DFT results

α-CdP₂, +2.4% (001) biaxial strain / DFT (r2SCAN) / calculated band gap 1.62 eV; vs experimental value: unstrained CdP2 (phase not stated): band gap 2.02 eV
HfTa5Sn2 (space group P-4m2) / DFT (r2SCAN) / E_form -0.07 eV atom⁻¹
PdSc₃ (space group Immm) / HSE12s / average DOS within approximately ±0.4 eV of the Fermi level 0.805 states/eV per atom
Cd₂Ga₂O₅ (space group R3m) / DSH / calculated band gap 2.08 eV
Al₄As₃In₂N₃ (space group P3m1) / DFT (PBEsol) (remark: without LO-TO splitting) / highest phonon wavenumber at q = 0 (without LO–TO splitting) 708 cm-1
TiWZn4 (space group F-43m) / r2SCAN-L / average DOS within approximately ±0.2 eV of the Fermi level 0.462 states/eV per atom
I₆Li₂Te (space group P3̄1m) / r2SCAN+D3(BJ) / atomic volume 35.2 Å³ per atom
BaCu₃Si (space group R3m) / HSE12s / average DOS within approximately ±0.2 eV of the Fermi level 0.271 states/eV per atom
AgAlHg₂Se₄ (space group I4̄2m) / PET-OMAD-S (machine-learned potential) (remark: without LO-TO splitting) / highest phonon wavenumber at q = 0 (without LO–TO splitting) 335 cm-1
FeNi7 (space group Fm-3m), on the lattice of FePd7 / DFT-LDA / net magnetic moment μ 0.94 μB/atom
AlAsGaSb (space group R3m), shear strain of +1.5% between the [112̄0] and [0001] directions / DFT (r2SCAN) (remark: without LO-TO splitting) / highest phonon wavenumber at q = 0 (without LO–TO splitting) 365 cm-1
Al₄CaO₈Sr (space group Pm) / DFT (r2SCAN) / Γ-point frequency of the computational cell's topmost phonon branch 731.5 cm-1 / mixing energy relative to CaAl₂O₄ and SrAl₂O₄ in the P21/m structure 8.301 meV atom⁻¹